Calculated properties

Q: What does SG4 give for a substitutional Ag impurity at the Nb site ($\mathrm{Ag_{Nb}}$) in hexagonal Nb$_3$S$_4$ (#176) (1 out of 12) (remark: doubtful: it includes the strain energy of another functional's geometry)?
A: The substitutional energy is 3.34 eV.

Q: What does HSE give for a substitutional Ag impurity at the Mg site ($\mathrm{Ag_{Mg}}$) in rhombohedral BaMgZn$_2$ (#166) (12.5% Ag substitution)?
A: The near-Fermi-level density of states (DOS, window half-width ≈ 0.4 eV) is 0.586 states/eV per atom.

Q: What does BEEF-vdW give for Ag substituting for Hg (site 2 of 2) in CuHg2GaS4 (I-4) (25% Ag)?
A: The computed energy of the lowest unoccupied state relative to the highest occupied state is 0.000 eV.

Task: estimate the SOGGA result for monoclinic NdY$_3$S$_6$ (#11).
Answer: magnetic moment 0.30 μB/atom

Task: estimate the HSE result for tetragonal K$_2$CdSnS$_4$(100) (#121) (15.4 Å slab).
Answer: average nearest-neighbor distance 2.648 Å, z$_{max}$ − z$_{min}$ of the slab's atomic positions 14.40 Å and minimum distance between any two atoms 2.399 Å

Q: What does r²SCAN give for Mo3N2 (R-3c)?
A: The near-Fermi-level density of states (DOS, window half-width ≈ 0.2 eV) is 0.555 states/eV per atom.

Q: What does HISS give for hexagonal BaRh$_2$Sn(10$\bar{1}$0) (#194) (11.8 Å slab)?
A: The near-Fermi-level density of states (DOS, window half-width ≈ 0.2 eV) is 0.432 states/eV per atom.

Q: What does r²SCAN give for Lu substituting for Pt in Ti3Pt (Pm-3n) (1 in 8)?
A: The unit-cell edge length a is 5.068 Å, the average distance from the dopant site to its 12 nearest neighbors is 2.966 Å and the volumetric strain based on volume per atom is 2.732 %.

Q: What does PET-OMAD-S (machine-learned potential) give for orthorhombic ordered Hf$_{0.5}$Zr$_{0.5}$Zn$_2$ (#71) (remark: without LO-TO splitting)?
A: The ω$_{max}$(Γ) is 239 cm-1.

Q: What does r2SCAN+SOC give for a neutral interstitial H atom ($\mathrm{H_{i}}$) in tetragonal Ca$_2$Rh$_3$CuSb$_4$ (#115) (30-atom host supercell)?
A: The near-Fermi-level density of states (DOS, window half-width ≈ 0.4 eV) is 0.485 states/eV per atom.

Task: estimate the GGA-PBEsol result for tetragonal MnFe$_8$(110) (#139) (11.8 Å slab).
Answer: average nearest-neighbor distance 2.390 Å, z$_{max}$ − z$_{min}$ of the slab's atomic positions 9.819 Å and minimum distance between any two atoms 2.348 Å

Q: What does r²SCAN give for Ag substituting for Cu (site 2 of 2) in Cu3TaSe2Te2 (Cmm2) (1 in 12)?
A: The substitutional energy is 0.20 eV.